Simulation summary

* Hg2NpO4 (P-1): r²SCAN+rVV10 E_exfol 37.82 meV Å⁻²
* MgO₄Te(0 1 0) slab (P2/c): r²SCAN ionisation energy 7.6 eV